Computed values

Crystal	Space group	Case	Theory	Remark	Result
InGaZnO4 (amorphous, quench rate = 3 K/ps)	-	O atom (bonded to 1 In, 1 Ga and 1 Zn; 3.04 Å from the defect) at an O vacancy holding two H (charge 0; as two H on metals; the missing O was bonded to 2 In and 2 Zn; nearest metals In at 2.0 Å, Zn at 2.0 Å, Zn at 2.2 Å, In at 2.7 Å and Ga at 3.3 Å)	DFT-r2SCAN	not checked against measurements; a learned potential made the glass; with the core hole its sign may differ	initial-state O 1s binding-energy shift (relative to its element's mean in the defect-free film) -0.11 eV; initial-state O 1s binding-energy shift (relative to the same atom without the defect) 0.18 eV
a-In-Zn-O (cation ratio In:Zn = 1:2)	-	Zn atom (with a share of the trapped electrons; neighbours O at 1.91 and 1.98 Å; nearest metal Zn at 2.46 Å; 1.92 Å from the defect) at an O vacancy holding one H (charge -1; as H on metal; the missing O was bonded to 5 Zn; nearest metals Zn at 1.8 Å, Zn at 1.9 Å, Zn at 2.1 Å, Zn at 2.2 Å and Zn at 2.3 Å)	DFT-r2SCAN	not checked against measurements; a learned potential made the glass; it may ionize in a larger cell; metals trap two of the electrons, and in HSE06 such forms are almost never as stable as charge +1; without the cell's charged background, about 0.2 eV higher per unit of positive charge; with the core hole its sign may differ	initial-state Zn 1s binding-energy shift (relative to its element's mean in the defect-free film) 0.92 eV; initial-state Zn 1s binding-energy shift (relative to the same atom without the defect) 0.16 eV
Si3N4(0001) (β phase, NH2: 6.0 nm⁻², NH: 6.0 nm⁻²)	-	Hf atom (in Cl3H5HfN3Ti; bonded to 3 N, and to 3 N of the surface) of the adsorbed product of the step Hf-N-H* + TiCl4 → Hf-N-TiCl3* + HCl (earlier: HfCl4 binds at N-H and loses Cl as HCl, then NH3 replaces the grafted group's Cl with NH2, releasing HCl (three times)), adsorbed at a surface density of 0.67 × 10¹⁴ per cm²	HSE06 ΔSCF on r2SCAN+rVV10 geometries	its lab check passed, but had no case like this; its calibration, in a metal, may not carry over; the product may have lower forms; less sure for a transition metal in a compound	core-level Hf 4f7/2 binding energy (from the vacuum level of the adsorbate-free surface, calibrated to one measured line) 19.51 eV
α-cristobalite SiO2(101) slab bearing 4.9 single silanols (≡Si-OH) per square nanometer of surface	-	band of the O-H stretch of weakly hydrogen-bonded OH bonded to Si (the higher in wavenumber of 2 such; 2 modes per cell) at the reacting site before the step O-H* + Mo(NMe2)4 → O-Mo(NMe2)3* + HNMe2, A_cell = 1.6 nm²	rev-vdW-DF2	such values missed their lab check in r2SCAN+rVV10	harmonic wavenumber (intensity-weighted mean) 3623 cm-1
OH/H-terminated Ge(100)-(2×1) (one of each per dimer, all OH on the same side of the dimer row)	-	Si atom (in HISi; bonded to H and I, and to 2 O of the surface) of reacted SiH2I2 (split into H3IO2Si (with H2O2 from the slab, with no bond to the surface), H (on Ge) and I (on Ge)), adsorbed at a surface density of 0.78 × 10¹⁴ per cm²	HSE06 ΔSCF on r2SCAN+rVV10 geometries	its lab check passed, but had no case like this; other products may be lower	core-level Si 2p3/2 binding energy (from the vacuum level of the adsorbate-free surface, calibrated to one measured line) 106.93 eV
dissociation of adsorbed OH into adsorbed H and O on Hf/N-terminated HfN(100)	-	-	harmonic transition-state theory on r2SCAN+rVV10//rev-vdW-DF2	the same calculation in rev-vdW-DF2 missed its lab check on barriers; the barrier may be too low, as DFT didn't follow the whole path	log10 of the forward rate constant in s⁻¹ (200 °C) -3.3; log10 of the forward rate constant in s⁻¹ (300 °C) -0.8; log10 of the forward rate constant in s⁻¹ (400 °C) 1.0; log10 of the backward rate constant in s⁻¹ (300 °C, per site at unit coverages) -1.2
thermal (non-plasma) ALD of MoSi2 on Si-terminated h-MoSi2(10-11) using MoF5, SiHCl3 and H2 in sequence	-	doses: 10 Pa for 2 s then 100 Pa for 10 s then 100 Pa for 10 s, with 5 s purges	a mean-field microkinetic model on optB88-vdW//rev-vdW-DF2 (worse than guessing on published processes)	this model missed its lab check; saturation is unsure, as dense layers rebuild the surface; no growth of MoSi2; that may be false, as this functional puts deposition too far uphill	net Mo growth per cycle (100 °C) 0.00 atoms/nm²; net Si growth per cycle (100 °C) 0.00 atoms/nm²; net Mo growth per cycle (200 °C) 0.00 atoms/nm²; net Si growth per cycle (200 °C) 0.00 atoms/nm²
HfZrO4	Pc, monoclinic	defect pair of Al at the Zr position and Ti at the Hf position, polar orthorhombic phase, Hf and Zr in alternate (001) planes, charge 0, spin 1/2, about C1 symmetry, nucleus: O with 1 Al at 1.98 Å, 1 Zr at 2.03 Å and 1 Hf at 2.14 Å, 2.47 Å from the atom with the most spin	r2SCAN on HSE06 geometries	a lower, rearranged state exists; in a test radical the isotropic part was over 25% off the all-electron value	isotropic ¹⁷O hyperfine coupling a -23.4 MHz; axial ¹⁷O hyperfine coupling b (A∥ = a + 2b) -20.2 MHz
a-Ga-Zn-O (cation ratio Ga:Zn = 1:5)	-	O atom (bonded to 1 Ga and 3 Zn; 3.37 Å from the defect) at interstitial H (charge +1; as a hydroxyl; nearest metals Zn at 2.4 Å, Zn at 2.5 Å, Zn at 2.6 Å, Zn at 2.8 Å and Zn at 2.8 Å)	HSE06 on r2SCAN geometries	such values missed their lab check; a learned potential made the glass	quadrupole coupling C_Q of ¹⁷O -2.61 MHz
isolated Mo adatom on Pt(111) covered with 0.25 ML of I	-	-	DFT-PBEsol	functionals disagree on its spin; the added element's arrangement is assumed	distance to the nearest Pt atom (at the easiest hop's saddle) 2.35 Å; height above the clean surface's outermost atom (at the easiest hop's saddle) -0.27 Å; Bader charge (at the easiest hop's saddle) 1.06 e; magnitude of its Hirshfeld spin moment (at the easiest hop's saddle) 0.00 μB
P-4m2 phase of Si3Ge with bismuth substituted for 3.12% of its germanium atoms (3.8×10²⁰ dopants per cm³)	-	neutral dopants arranged periodically in an ordered alloy, fixed undoped r2SCAN cell, without spin-orbit interaction	DFT-r2SCAN	not checked against measurements	band velocity relative to the undoped band's (corrected for the array's band folding, at the Fermi surface) 1.04; spectral weight kept by the unfolded band (at the Fermi surface) 89 %; share of the band on Bi (at the Fermi surface) 6.2 %; share of the band on the replaced atom before doping (at the Fermi surface) 1.3 %
ZnTe (F-43m) with Br on 3.12% of the Te sites (5.6×10²⁰ cm⁻³)	-	periodic array of neutral dopants, at the undoped r2SCAN+rVV10 lattice, no spin-orbit coupling	LAK on r2SCAN geometries	the same calculation in HSE06 missed its lab check; the sampled k-points may miss some valleys	optical effective mass of the electrons 0.255 m_e; unscreened plasma energy 1.73 eV